{"compound": "monoclinic La3Rh4Ga4", "space_group": "C2/m", "method": "r2SCAN meta-GGA", "density of states at the Fermi level [per eV per atom]": 0.69}
{"compound": "Ba2Ir2InSn3", "space_group": "Cm", "method": "r2SCAN meta-GGA", "density of states at the Fermi level [per eV per atom]": 0.51}
{"compound": "hexagonal Y3Rh2PdSn3", "space_group": "P-62m", "method": "r2SCAN meta-GGA", "density of states at the Fermi level [per eV per atom]": 0.39}
{"compound": "tetragonal CaNi4SbP2", "space_group": "P4/mmm", "method": "r2SCAN meta-GGA", "density of states at the Fermi level [per eV per atom]": 0.65}
{"compound": "orthorhombic La4Rh3Ga", "space_group": "Pmm2", "method": "r2SCAN meta-GGA", "density of states at the Fermi level [per eV per atom]": 0.58}
{"compound": "La4In3Ga", "space_group": "Pmm2", "method": "r2SCAN meta-GGA", "density of states at the Fermi level [per eV per atom]": 0.57}
{"compound": "monoclinic Sr8NiAu2", "space_group": "C2/m", "method": "r2SCAN meta-GGA", "density of states at the Fermi level [per eV per atom]": 0.67}
{"compound": "tetragonal Sc5Mg2Rh2Ag", "space_group": "P4/mbm", "method": "r2SCAN meta-GGA", "density of states at the Fermi level [per eV per atom]": 0.79}
{"compound": "triclinic BaAg2IrBr8", "space_group": "P-1", "method": "r2SCAN+rVV10", "density of states at the Fermi level [per eV per atom]": 0.56}
{"compound": "orthorhombic PdPt14Sb", "space_group": "Cmmm", "method": "r2SCAN meta-GGA", "density of states at the Fermi level [per eV per atom]": 1.05}
{"compound": "monoclinic Mg8RuZn2", "space_group": "C2/m", "method": "r2SCAN meta-GGA", "density of states at the Fermi level [per eV per atom]": 0.44}
{"compound": "hexagonal ordered Ba0.75Sr0.25", "space_group": "P-6m2", "method": "r2SCAN meta-GGA", "density of states at the Fermi level [per eV per atom]": 0.51}
{"compound": "orthorhombic Mg8Ga2Al", "space_group": "Immm", "method": "r2SCAN meta-GGA", "density of states at the Fermi level [per eV per atom]": 0.36}
{"compound": "Pd5Al2", "space_group": "Ibam", "method": "r2SCAN meta-GGA", "density of states at the Fermi level [per eV per atom]": 0.32}
{"compound": "monoclinic yttrium monocarbide", "space_group": "C2/m", "method": "r2SCAN+rVV10", "density of states at the Fermi level [per eV per atom]": 0.48}
{"compound": "orthorhombic TmCoSi", "space_group": "Pnma", "method": "r2SCAN meta-GGA", "density of states at the Fermi level [per eV per atom]": 0.63}
{"compound": "hexagonal Mn4CoZnN2", "space_group": "P-6m2", "method": "r2SCAN meta-GGA", "density of states at the Fermi level [per eV per atom]": 0.31}
{"compound": "CuAu2Zn3", "space_group": "Cmmm", "method": "r2SCAN meta-GGA", "density of states at the Fermi level [per eV per atom]": 0.24}
{"compound": "tetragonal Sr4MnAs4", "space_group": "P4_2/nmc", "method": "r2SCAN+rVV10", "density of states at the Fermi level [per eV per atom]": 0.25}
{"compound": "Au2SnBi", "space_group": "Pmmn", "method": "r2SCAN+rVV10", "density of states at the Fermi level [per eV per atom]": 0.37}
{"compound": "hexagonal Sc2TaB6", "space_group": "P6/mmm", "method": "r2SCAN meta-GGA", "density of states at the Fermi level [per eV per atom]": 0.17}
{"compound": "hexagonal YCuAl", "space_group": "P-62m", "method": "r2SCAN meta-GGA", "density of states at the Fermi level [per eV per atom]": 0.60}
{"compound": "Ni7GaBi2As2", "space_group": "I4/mmm", "method": "r2SCAN meta-GGA", "density of states at the Fermi level [per eV per atom]": 0.37}
{"compound": "Mg3FeRh4", "space_group": "Pmmm", "method": "r2SCAN meta-GGA", "density of states at the Fermi level [per eV per atom]": 0.33}